Computed values

Within transition-state theory on rev-vdW-DF2//r2SCAN+rVV10 (no better than guessing on published processes), the initial uptake of tricarbonyl(2,3-dimethylbutadiene)ruthenium after the inhibitor bis(dimethylamino)dimethylsilane (100 Pa; a layer with a one-molecule gap in each cell wherever it stays) on bare Ru(0001) vs. a-SiO₂ (4.1 OH/nm²) (at 10 Pa precursor) (remark: this method missed its lab check on sticking probabilities; first steps on ideal surfaces, not a film's selectivity; one patch of a glass that a learned potential made; the slab has a lower form; this approach missed its lab check on selectivity; uptake on Ru(0001) may be too high; uptake on SiO2 may be too high) is found to have a log10[uptake rate on Ru(0001) / uptake rate on SiO₂] at 150 °C of 24.6 and a log10[uptake rate on Ru(0001) / uptake rate on SiO₂] at 250 °C of 21.3.